Calculated properties

According to MACE-MPA-0 (machine-learned potential), InGa3Al4P8 (R3m) has a K0 of 86 GPa.

At the MACE-MPA-0 (machine-learned potential) level, YAuO2 (R-3m) shows a formation energy from the elements of -2.36 eV per atom.

According to DFT-PBEsol, Sc4HfRu (P4/mmm) has a bulk resistivity at room temperature of 74.7 μΩ-cm.

According to DFT-r2SCAN, Mo3N2 (R-3m) has an average volume per atom of 11.2 A^3/atom.

At the GAM level, MoPt3 (P63/mmc) shows a formation energy from the elements of -0.14 eV per atom.

According to r2SCAN+D3(BJ), TiVTaS6 (P3m1) has a lowest optical-branch frequency at the BZ center (negative for an imaginary mode) of 28.16 cm⁻¹.

According to PET-OMat-S (machine-learned potential), Al2B4AsP3Sb2 (Cm) has a formation energy from the elements of 0.01 eV per atom.

According to DFT-PBEsol, CdZn3SeTe3 (R3m) (at p = 8 GPa) has a lowest optical-branch frequency at the BZ center (negative for an imaginary mode) of 17.67 cm⁻¹.

In the lab, Pt (Fm-3m) shows an electron–phonon coupling constant of 0.6 (empirical, from tunnelling, Tc and specific heat). At the DFT-PBEsol level, Pt (Fm-3m) shows a λ of 0.529 and an electron mean free path at 300 K of 5.940 nm.

At the DFT-PBEsol level, K2ScRuO6 (Amm2) (on the lattice of K2TiRuO6) shows a density of states within about 0.2 eV of the Fermi energy of 0.530 states/eV per atom, a spin polarisation in the vicinity of the Fermi level of -12.29 % and a largest single-site spin moment (m_max) of 0.104 μB.

According to MACE-MPA-0 (machine-learned potential), BaPtGaSn2 (Imm2) (remark: without LO-TO splitting) has an ω_max(Γ) of 161 cm⁻¹.

According to DFT-PBEsol, V5RhZn2 (P-4m2) has a formation energy from the elements of -0.15 eV per atom.

At the GFN1-xTB (tight binding) level, laitakarite (Bi4Se3) (-4.5% [1-100] uniaxial strain) (remark: without LO-TO splitting) shows an ω_max(Γ) of 195 cm⁻¹.

At the DFT-r2SCAN level, InB2AlN4 (I-4) shows a formation energy from the elements of -0.74 eV per atom.

According to DFT-PBEsol, Ta9Sn2Pb (C2/m) (ε_biax = -1.2% in the (100) plane) has a density of states within about 0.4 eV of the Fermi energy of 0.701 states/eV per atom, a strain energy per atom of 3.218 meV per atom and an average in-plane normal stress (+ tensile, − compressive) of -1.883 GPa.

As measured, MnO (Fm-3m) has an ordered moment of 4.58 μB (for Mn). According to MS1, zinc-blende MnO has a density of states within about 0.4 eV of the Fermi energy of 0.121 states/eV per atom, a spin polarisation in the vicinity of the Fermi level of 99.56 % and a largest single-site spin moment (m_max) of 4.511 μB.

At the B1WC level, BeCu2GeS4 (I-42m) shows a computed VBM–CBM gap of 1.70 eV.

According to DFT-PBEsol, Ni2PdIn (P4/mmm) (lattice parameters set to Ni2AuIn values) has a lowest optical-branch frequency at the BZ center (negative for an imaginary mode) of 91.21 cm⁻¹.

At the DFT (LDA) level, HfRuSn (F-43m) (remark: without LO-TO splitting) shows an ω_max(Γ) of 174 cm⁻¹.

According to PET-OMat-S+D3(BJ) (machine-learned potential), Mg3Zn3S2Te4 (P1) has a G_VRH of 18.16 GPa, a Hill-averaged Young's modulus of 48.37 GPa, a maximum zone-centre vibrational frequency of the computational cell of 362.8 cm⁻¹, an enthalpy of mixing ΔH_mix from the Imm2 end members Zn3STe2 and Mg3STe2 of 32.57 meV per atom, a polycrystalline Poisson's ratio ν (Hill average) of 0.332 and a vL (polycrystal) of 4.082 km s⁻¹.

At the rVV10 level, HfZrS2Te2 (Cm) shows a lowest optical-branch frequency at the BZ center (negative for an imaginary mode) of 59.60 cm⁻¹.

At the PBEsol+DMFT level, ScZrRuPt (F-43m) shows a maximum dynamically screened moment of a d shell in the paramagnetic state of 0.123 μB, a max. d-shell μ_inst of 1.472 μB and a ratio of the quasiparticle effective mass to the band mass of 1.063.

According to DFT-PBEsol, KLaS2 (R-3m) (+3% [1-100] uniaxial strain) (remark: without LO-TO splitting) has an ω_max(Γ) of 234 cm⁻¹.

At the BEEF-vdW level, CdSiTeO6 (P312) shows a lowest optical-branch frequency at the BZ center (negative for an imaginary mode) of 122.4 cm⁻¹.

At the PET-OMat-S (machine-learned potential) level, beta-TeO3 (+1.6% [0001] uniaxial strain) shows a strain energy per atom of 1.558 meV per atom and a uniaxial tensile stress (negative in compression) of 2.662 GPa.

According to PET-OMAD-S (machine-learned potential), Ga4Al3P3Sb4 (R3m) has an average volume per atom of 24.9 A^3/atom.

According to DFT-HSE06, Rb6Au2IBr3 (C2) (remark: doubtful: it includes the strain energy of another functional's geometry) has a formation energy from the elements of -1.31 eV per atom.

At the DFT-r2SCAN level, GaB2NP2 (P3m1) shows a calculated density of 3.932 g/cc, a ⟨dNN⟩ of 1.834 angstrom, a lattice constant a of 3.205 angstrom, a lattice parameter c of 7.941 angstrom and a P-site bond distance averaged over the first neighbor shell of 1.971 angstrom.

According to WC, Mg2Y3In (P-3m1) has an average volume per atom of 26.1 A^3/atom.

At the DFT-r2SCAN level, K3Ag3Sb2 (R-3m) shows a lattice constant a of 6.148 angstrom, a lattice parameter c of 22.79 angstrom, a calculated density of 4.570 g/cc, a ⟨dNN⟩ of 3.081 angstrom and a mean bond length at the K site for 14-fold coordination of 3.814 angstrom.

According to DFT-r2SCAN, YGe2TaO8 (I-4) has a formation energy from the elements of -2.63 eV per atom.

At the MACE-MPA-0 (machine-learned potential) level, TaSi3C4 (P3m1) shows a lowest optical-branch frequency at the BZ center (negative for an imaginary mode) of 94.85 cm⁻¹.